First-principles data

We ran PBEsol on a neutral H interstitial in CrB (Cmcm) (24-atom cell, Cr-rich) and found that its formation energy is 0.92 eV.
When a neutral Li interstitial in hexagonal LaCl3 (P63/m) (24-atom cell, La-rich) is calculated with PBE, the formation energy is -0.08 eV.
When a neutral N-on-Ga antisite in GaAl2N3 (Cmc21) (24-atom cell, from the pure elements) is calculated with PET-OMat-S (machine-learned potential), the formation energy is 7.03 eV.
We ran PET-OMat-S (machine-learned potential) on a neutral Al monovacancy in ordered Sc$_{0.5}$Al$_{0.5}$N (P4/mmm, #123) (64-atom cell, chemical potentials of the pure elements) and found that its formation energy is 5.22 eV.
We ran PET-OMAD-S (machine-learned potential) on a neutral Mo monovacancy in Mo1 Nb1 Se4 (P$\bar{6}$m2, #187) (24-atom cell, chemical potentials of the pure elements) (remark: doubtful: it includes the strain energy of another functional's geometry) and found that its formation energy is 5.07 eV.
When a neutral S-on-Cu antisite in lautite (CuAsS) (Pnma) (24-atom cell, from the pure elements) is calculated with PET-MAD-S 1.6 (machine-learned potential), the formation energy is 2.25 eV.
When a neutral O monovacancy in O2 Ti1 (P6$_2$22, #180) (O-rich limit, 27-atom supercell) is calculated with LDA, the formation energy is 6.50 eV.
When a neutral Se vacancy in Rh3Pb2Se2 (R-3m) (28-atom cell, from the pure elements) is calculated with MACE-MPA-0 (machine-learned potential), the formation energy is 2.16 eV.
When a neutral Se monovacancy in ordered CdSe$_{0.75}$S$_{0.25}$ (Pm$\bar{3}$m, #221) (32-atom cell, chemical potentials of the pure elements) is calculated with PET-OMAD-S (machine-learned potential), the formation energy is 1.85 eV.
When the neutral Si self-interstitial in Li2 O5 Si2 (Ccc2, #37) (36-atom cell, chemical potentials of the pure elements) is calculated with PBEsol, the formation energy is 4.70 eV.
We ran r2SCAN+D3(BJ) on a neutral Sn-on-S antisite in 2H-SnS2 (P-3m1) (under +1% of biaxial strain in the (0001) plane, 27-atom cell, Sn-rich) (remark: doubtful: it includes the strain energy of another functional's geometry) and found that its formation energy is 2.14 eV.
When a neutral Ge monovacancy (5-fold site) in Ge3 Hf3 N8 (Imm2, #44) (28-atom cell, chemical potentials of the pure elements) is calculated with r2SCAN, the formation energy is 3.45 eV.
We ran PBEsol on a neutral Si vacancy (next to 4 Si) in GeSi7 (P-43m) (32-atom cell, Ge-rich) (remark: doubtful: it includes the strain energy of another functional's geometry) and found that its formation energy is 3.67 eV.
We ran r2SCAN on a neutral O monovacancy (next to 6 Mg) in Mg2 O3 Zn1 (P$\bar{3}$m1, #164) (24-atom cell, chemical potentials of the pure elements) (remark: doubtful: it includes the strain energy of another functional's geometry) and found that its formation energy is 7.35 eV.
We ran PBE on a neutral O vacancy (next to 1 Si) in Sn2GeSiO8 (Cmmm) (24-atom cell, from the pure elements) and found that its formation energy is 3.38 eV.
When a neutral Al monovacancy (next to 3 As and 1 Sb) in Al3 As2 Sb1 (P3m1, #156) (54-atom cell, chemical potentials of the pure elements) is calculated with PET-MAD-S 1.6 (machine-learned potential), the formation energy is 3.59 eV.
We ran optB86b-vdW on a neutral Ga monovacancy in Ga1 In1 S3 (R3c, #161) (40-atom cell, chemical potentials of the pure elements) (remark: doubtful: it includes the strain energy of another functional's geometry) and found that its formation energy is 4.44 eV.
We ran r2SCAN on a neutral S-on-Se antisite (site 2 of 2) in Cd5SSe4 (Imm2) (30-atom cell, from the pure elements) and found that its formation energy is -0.10 eV.
When neutral antisite Sn on the Si sublattice in ordered Sn$_{0.125}$Si$_{0.375}$Ge$_{0.5}$ (P$\bar{4}$3m, #215) (32-atom cell, chemical potentials of the pure elements) is calculated with PET-OMat-S (machine-learned potential), the formation energy is 0.09 eV.
When neutral antisite Si on the Co sublattice in Co3 Ni1 Si8 (Pm$\bar{3}$m, #221) (24-atom cell, chemical potentials of the pure elements) is calculated with PBEsol, the formation energy is 3.08 eV.
We ran SevenNet-l3i5 (machine-learned potential) on a neutral Zn monovacancy (site 6 of 7) in ordered Mg$_{0.125}$Zn$_{0.875}$O (P3m1, #156) (48-atom cell, chemical potentials of the pure elements) and found that its formation energy is 4.93 eV.
When the neutral N self-interstitial in C1 N3 Zr4 (C2/m, #12) (32-atom cell, chemical potentials of the pure elements) is calculated with r2SCAN, the formation energy is 2.05 eV.
When a neutral La vacancy in LaSi2TaO8 (I-4m2) (48-atom cell, from the pure elements) is calculated with r2SCAN, the formation energy is 15.29 eV.
When neutral antisite Re on the Tc sublattice in O6 Re1 Tc1 (P4/mmm, #123) (32-atom cell, chemical potentials of the pure elements) is calculated with PBE, the formation energy is -1.61 eV.